First-principles data

Cu₂Ga₂S₃Se in R3m by rVV10 → energy of formation -0.35 eV/atom
NiSe₆IBr in P1 by r²SCAN+rVV10 → energy of formation -0.19 eV/atom
Li3InAg2At6 in P31m by PET-MAD-S 1.6 (machine-learned potential) → energy of formation -0.77 eV/atom
RhNi₂Al₃ in P4/mmm by vdW-DF-C09 → energy of formation -0.78 eV/atom